DFT results

the aqueous equilibrium [Co(C6H6O7)(H2O)3] ⇌ [Co(C6H5O7)(H2O)3]⁻ + H⁺, ligand, in any protonation state: citrate / PBE0-D3(BJ)/SMD//B3LYP-D4 with no outer waters and a literature proton hydration energy (remark: the same calculation in ωB97M-V/SMD missed its lab check; the method's mean absolute error on like measurements is 4.1 log units) / acid dissociation exponent at 25 °C: 4.7
deprotonation of aqueous [Au(NH3)3(H2O)]³⁺ to give [Au(NH3)3(OH)]²⁺ and H⁺ / r²SCAN-D4/SMD//B3LYP-D4 with no outer waters and a literature proton hydration energy (remark: the same calculation in ωB97M-V/SMD missed its lab check; the method's mean absolute error on like measurements is 4.0 log units) / acid dissociation exponent at 25 °C: -10.8
acid dissociation [MoOF4(HF)] ⇌ [MoOF5]⁻ + H⁺ in water / DLPNO-CCSD(T)/CBS//B3LYP-D4 plus ωB97M-V/SMD solvation with no outer waters and a literature proton hydration energy (remark: the same calculation in ωB97M-V/SMD missed its lab check; the method's mean absolute error on like measurements is 4.4 log units) / acid dissociation exponent at 25 °C: -11.4
the aqueous equilibrium C5H9NO2 ⇌ C5H8NO2⁻ + H⁺, ligand, in any protonation state: L-prolinate / ωB97M-V/SMD//B3LYP-D4 with no outer waters and a literature proton hydration energy (remark: this method missed its lab check; the method's mean absolute error on like measurements is 3.0 log units) / acid dissociation exponent at 25 °C: 10.8 / standard Gibbs energy of reaction (Δ_rG°) at 25 °C: 61.5 kJ/mol
the aqueous equilibrium [Sn(H2O)5]²⁺ ⇌ [Sn(OH)(H2O)3]⁺ + H2O + H⁺ / PBE0-D3(BJ)/SMD//B3LYP-D4 with no outer waters and a literature proton hydration energy (remark: the same calculation in ωB97M-V/SMD missed its lab check; the method's mean absolute error on like measurements is 4.1 log units) / acid dissociation exponent at 25 °C: -0.1
acid dissociation [Mo(OH)4(H2O)2] ⇌ [Mo(OH)5(H2O)]⁻ + H⁺ in water / PBE0-D3(BJ)/SMD//B3LYP-D4 with 12 explicit outer waters (remark: the same calculation in ωB97M-V/SMD missed its lab check; the method's mean absolute error on like measurements is 2.2 log units) / acid dissociation exponent at 25 °C: 6.9
aqueous deprotonation reaction [Ni(OH)(H2O)5]⁺ → [Ni(OH)2(H2O)4] + H⁺ / r²SCAN-D4/SMD//B3LYP-D4 with no outer waters and a literature proton hydration energy (remark: the same calculation in ωB97M-V/SMD missed its lab check; the method's mean absolute error on like measurements is 4.0 log units) / acid dissociation exponent at 25 °C: 14.3
[Fe(C3H4N2)(H2O)5]²⁺(aq) ⇌ [Fe(C3H4N2)(OH)(H2O)4]⁺(aq) + H⁺(aq), ligand, in any protonation state: pyrazole / r²SCAN-D4/SMD//B3LYP-D4 with no outer waters and a literature proton hydration energy (remark: the same calculation in ωB97M-V/SMD missed its lab check; the method's mean absolute error on like measurements is 4.0 log units) / acid dissociation exponent at 25 °C: 6.4
dissociation of [WO(O2)(OH)2(H2O)2] into [WO2(O2)(OH)]⁻, H⁺ and 2 H2O in water, ligand, in any protonation state: peroxide / PBE0-D3(BJ)/SMD//B3LYP-D4 with 12 explicit outer waters (remark: the same calculation in ωB97M-V/SMD missed its lab check; the method's mean absolute error on like measurements is 2.2 log units) / acid dissociation exponent at 25 °C: -0.3
aqueous deprotonation with ligand loss [Ag(C3H4N2)(H2O)2]⁺ → [Ag(C3H4N2)(OH)] + H2O + H⁺, ligand, in any protonation state: pyrazole / ωB97M-V/SMD//B3LYP-D4 with 12 explicit outer waters (remark: this method missed its lab check; the method's mean absolute error on like measurements is 1.6 log units) / acid dissociation exponent at 25 °C: 10.6 / standard Gibbs energy of reaction (Δ_rG°) at 25 °C: 60.5 kJ/mol
aqueous deprotonation with ligand loss [YCl2(H2O)6]⁺ → [YCl2(OH)(H2O)4] + H2O + H⁺ / ωB97M-V/C-PCM//B3LYP-D4 with no outer waters and a literature proton hydration energy (remark: the same calculation in ωB97M-V/SMD missed its lab check) / acid dissociation exponent at 25 °C: 6.5
the aqueous equilibrium N2H5⁺ ⇌ N2H4 + H⁺, ligand, in any protonation state: hydrazine / DLPNO-CCSD(T)/CBS//B3LYP-D4 plus ωB97M-V/SMD solvation with no outer waters and a literature proton hydration energy (remark: the same calculation in ωB97M-V/SMD missed its lab check; the method's mean absolute error on like measurements is 3.2 log units) / acid dissociation exponent at 25 °C: 7.6